Simulation summary

When Pb₄SnSe₅ (R3̄m) is calculated with GGA-PBEsol, the formation energy is -0.52 eV/atom.